DFT results

With N12, we obtain for W incorporated on the Cd sublattice in Cu2CdSnTe4 [I-42m] (site fraction 1/4) (remark: doubtful: the moment doesn't fit the electron count, so bands are partly filled on this k-mesh) a total spin magnetic moment of the cell of 0.754 Bohr magnetons and a max. atomic spin moment m_s of 0.449 Bohr magnetons.
Calculations on Ta incorporated on the Cr sublattice in rock-salt chromium mononitride [Fm-3m] (site fraction 1/16) with BEEF-vdW (remark: not the ground state; doubtful) yield a total spin magnetic moment of the cell of 36.76 Bohr magnetons.
With r2SCAN, we obtain for a neutral Br-site vacancy in NaCaClBr2 [Cmcm] (30-atom supercell) a total spin magnetic moment of the cell of 1 Bohr magnetons and a max. atomic spin moment m_s of 0.084 Bohr magnetons.
With r2SCAN, we obtain for neutral antisite Fe on the Cr sublattice in KFeCr2O8 [C2/m] (36-atom supercell) (remark: not the ground state) a total spin magnetic moment of the cell of 17 Bohr magnetons and a max. atomic spin moment m_s of 3.964 Bohr magnetons.
Calculations on Ag incorporated on the Cd sublattice in NiCdF6 [R-3] (site fraction 1/4) with PBEsol yield a total spin magnetic moment of the cell of 1 Bohr magnetons and a max. atomic spin moment m_s of 0.494 Bohr magnetons.
With r2SCAN, we obtain for S substituting for N (next to 3 Hf and 3 Zr) in Hf2Zr2VN5 [R-3m] (1 in 20) (remark: doubtful: two programs disagree under PBEsol) a total spin magnetic moment of the cell of 8.984 Bohr magnetons and a max. atomic spin moment m_s of 1.982 Bohr magnetons.
Calculations on a neutral Se-site vacancy (site 3 of 5) in Sn3GeS3Se5 [P3m1] (48-atom supercell) with optB86b-vdW yield a total spin magnetic moment of the cell of 0.008 Bohr magnetons and a max. atomic spin moment m_s of 0.001 Bohr magnetons.
Calculations on In incorporated on the Si sublattice (site 2 of 2) in alpha-silicon nitride (site fraction 1/12) with PBEsol (remark: doubtful: the moment doesn't fit the electron count, so bands are partly filled on this k-mesh) yield a total spin magnetic moment of the cell of 0.500 Bohr magnetons and a max. atomic spin moment m_s of 0.126 Bohr magnetons.
With LDA, we obtain for a neutral As-site vacancy in In3AlP3As [Pmm2] (32-atom supercell) (remark: doubtful) a total spin magnetic moment of the cell of 0.197 Bohr magnetons and a max. atomic spin moment m_s of 0.032 Bohr magnetons.
Calculations on Hf incorporated on the Mg sublattice in akimotoite (magnesium metasilicate) [R-3] (site fraction 1/14) with PBEsol yield a total spin magnetic moment of the cell of 1.926 Bohr magnetons.
With r²SCAN+rVV10, we obtain for Mg substituting for Mo (site 1 of 2) in alpha-NiMoO4 [C2/m] (1 in 4) a total spin magnetic moment of the cell of 6 Bohr magnetons and a max. atomic spin moment m_s of 1.630 Bohr magnetons.
Calculations on Hg incorporated on the Al sublattice in LiAlSi2O6 [C222] (site fraction 1/4) with optB88-vdW yield a total spin magnetic moment of the cell of 1 Bohr magnetons and a max. atomic spin moment m_s of 0.214 Bohr magnetons.
With SOGGA, we obtain for Cr substituting for Ni in La2NiPtO6 [C2/m] (1 in 4) (remark: not the ground state) a total spin magnetic moment of the cell of 8.032 Bohr magnetons.
Calculations on Cu incorporated on the Ge sublattice in perovskite zinc metagermanate [Pnma] (site fraction 1/8) with vdW-DF2 yield a total spin magnetic moment of the cell of 1 Bohr magnetons and a max. atomic spin moment m_s of 0.395 Bohr magnetons.
With r2SCAN, we obtain for Pd substituting for Sc (site 1 of 2) in Sc2S3 [Fddd] (1 in 16) a total spin magnetic moment of the cell of 1 Bohr magnetons and a max. atomic spin moment m_s of 0.433 Bohr magnetons.
With rVV10, we obtain for Sb incorporated on the Se sublattice in PdSe2O5 [C2/c] (site fraction 1/8) a total spin magnetic moment of the cell of 1 Bohr magnetons and a max. atomic spin moment m_s of 0.235 Bohr magnetons.